Computed values

When rhombohedral La$_2$CoNiSe$_6$ [No. 148] is calculated with r²SCAN, the average DOS within approximately ±0.2 eV of the Fermi level is 0.546 states/eV per atom.
We ran rVV10 on 1T-VSe$_2$ (under biaxial strain of +0.8% in the (0001) plane) and found that its average DOS within approximately ±0.2 eV of the Fermi level is 0.577 states/eV per atom, its average Fermi velocity is 2.381 10⁵ m/s, its near-E$_F$ spin polarization is 21.70 %, its max. atomic spin moment m$_s$ is 0.918 μ_B, its energy relative to the unstrained structure is 0.649 meV per atom and its mean in-plane normal stress in the tension-positive convention is 0.728 GPa.
We ran SCAN on Au4GaAl3 [P4/mmm] and found that its average DOS within approximately ±0.2 eV of the Fermi level is 0.307 states/eV per atom.
When hexagonal VMo$_3$N$_4$ [No. 187] is calculated with r2SCAN+SOC, the average DOS within approximately ±0.2 eV of the Fermi level is 0.348 states/eV per atom.
When cubic Ti$_3$Ge [No. 221] is calculated with mBEEF, the average DOS within approximately ±0.2 eV of the Fermi level is 1.125 states/eV per atom and the average Fermi velocity is 2.545 10⁵ m/s.
When orthorhombic ordered YSb$_{0.2}$P$_{0.8}$ [No. 71] (+2.25% [010]/[001] shear strain) is calculated with HSE06, the average DOS within approximately ±0.2 eV of the Fermi level is 0.077 states/eV per atom, the energy relative to the unstrained structure is 1.685 meV per atom and the shear stress component is 0.991 GPa.
When Heusler Ru$_2$MnGa is calculated with PBEsol (remark: not the ground state), the average DOS within approximately ±0.2 eV of the Fermi level is 0.335 states/eV per atom, the average Fermi velocity is 3.479 10⁵ m/s, the near-E$_F$ spin polarization is 62.80 % and the max. atomic spin moment m$_s$ is 2.501 μ_B.
When tetragonal CaCo$_2$Si$_2$N [No. 139] is calculated with r2SCAN+SOC, the average DOS within approximately ±0.2 eV of the Fermi level is 0.586 states/eV per atom.
We ran rev-vdW-DF2 on C38-type MnAlGe (under biaxial strain of +1% in the (110) plane) and found that its average DOS within approximately ±0.2 eV of the Fermi level is 0.617 states/eV per atom, its near-E$_F$ spin polarization is -35.78 %, its max. atomic spin moment m$_s$ is 1.857 μ_B, its energy relative to the unstrained structure is 2.448 meV per atom and its mean in-plane normal stress in the tension-positive convention is 2.650 GPa. In the lab, unstrained MnAlGe (Cu2Sb type, P4/nmm) shows an ordered moment of 1.7 μB (for Mn, M(I) site).
When RuRhZnSn [F-43m] is calculated with PBEsol, the average DOS within approximately ±0.2 eV of the Fermi level is 0.303 states/eV per atom, the average Fermi velocity is 7.427 10⁵ m/s, the Poisson's ratio ν$_H$ in the Hill approximation is 0.301, the speed of sound (longitudinal, polycrystalline) is 5.463 km/s, the polycrystalline shear wave velocity is 2.915 km/s and the elastic Debye temperature θ$_D$ is 395.9 K.
We ran r2SCAN+D3(BJ)-ATM on orthorhombic TaZr$_2$MoP$_4$ [No. 25] and found that its average DOS within approximately ±0.2 eV of the Fermi level is 0.587 states/eV per atom.
We ran rSCAN on SrZnInSi2 [Imm2] and found that its average DOS within approximately ±0.2 eV of the Fermi level is 0.208 states/eV per atom.
We ran HSE06 on cubic SnAgGe [No. 216] (in the SnPtGe lattice) and found that its average DOS within approximately ±0.2 eV of the Fermi level is 0.466 states/eV per atom.
We ran PBEsol on V4N3 [I4/mmm] and found that its average DOS within approximately ±0.2 eV of the Fermi level is 0.652 states/eV per atom.
We ran optB88-vdW on La2AgSi3 [P-6m2] and found that its average DOS within approximately ±0.2 eV of the Fermi level is 0.625 states/eV per atom.
We ran optB88-vdW on tetragonal LiNi$_2$P$_2$ [No. 139] (under biaxial strain of +4.5% in the (001) plane) and found that its average DOS within approximately ±0.2 eV of the Fermi level is 0.533 states/eV per atom, its energy relative to the unstrained structure is 26.76 meV per atom and its mean in-plane normal stress in the tension-positive convention is 6.805 GPa.
When cubic TiPdNiAl [No. 216] is calculated with PBEsol, the average DOS within approximately ±0.2 eV of the Fermi level is 0.854 states/eV per atom, the average Fermi velocity is 3.081 10⁵ m/s, the Voigt–Reuss–Hill shear modulus is 45.67 GPa, the Hill-averaged Young's modulus is 126.1 GPa, the elastic tensor component C$_{11}$ is 203.4 GPa and the elastic tensor component C$_{12}$ is 163.0 GPa.
When monoclinic HfSnSi$_2$CGe$_3$ [No. 8] is calculated with HSE06, the average DOS within approximately ±0.2 eV of the Fermi level is 0.073 states/eV per atom.
We ran HSE06 on monoclinic Ba$_4$PtPd [No. 12] and found that its average DOS within approximately ±0.2 eV of the Fermi level is 0.442 states/eV per atom.
When Ta2W3Ru4 [P-3m1] is calculated with PBEsol (remark: doubtful), the average DOS within approximately ±0.2 eV of the Fermi level is 1.137 states/eV per atom.
When trigonal In$_3$NAs$_2$ [No. 156] (under biaxial strain of -2% in the (10$\bar{1}$0) plane) is calculated with optB88-vdW, the average DOS within approximately ±0.2 eV of the Fermi level is 0.114 states/eV per atom.
We ran OFR2 on tetragonal ZnPd$_3$ [No. 139] and found that its average DOS within approximately ±0.2 eV of the Fermi level is 0.837 states/eV per atom and its average Fermi velocity is 2.754 10⁵ m/s.
We ran r2SCAN+SOC on trigonal HfZrSnC [No. 164] and found that its average DOS within approximately ±0.2 eV of the Fermi level is 0.364 states/eV per atom.
When Sc3Pt2Al [Immm] (-3% biaxial strain in the (001) plane, other dimensions held) is calculated with r²SCAN, the average DOS within approximately ±0.2 eV of the Fermi level is 0.566 states/eV per atom, the energy relative to the unstrained structure is 28.39 meV per atom and the mean in-plane normal stress in the tension-positive convention is -8.719 GPa.